Computed values

| crystal | space group | case | method | adsorption energy of H on an anion [eV] |
|---|---|---|---|---|
| Ca2VO4 | P21/c, monoclinic | (10-4) slab, on: anion | r2SCAN+U | 0.00 |
| Mg4VO5 | I4/m, tetragonal | (001) slab | DFT-r2SCAN | 1.67 |
| Ca2TiWO6 | P21/c, monoclinic | (111) slab, on: anion, u: W 4 | r2SCAN+U with 4 eV on W | -0.27 |
| Y2MoO5 | Pnma, orthorhombic | (001) slab, on: anion, u: Mo 1.0 | r2SCAN+U with 1 eV on Mo | -0.52 |
| B1 MgO | - | (100) slab, on: anion | r2SCAN+U | 2.12 |
| CaBiVO5 | Pbca, orthorhombic | (001) slab | r2SCAN+U | -0.10 |
| orthorhombic NdFeO3 | - | (121) slab | r2SCAN+U | -1.07 |
| TiNb3O6 | R-3, rhombohedral | (10-11) slab | r2SCAN+U | -0.06 |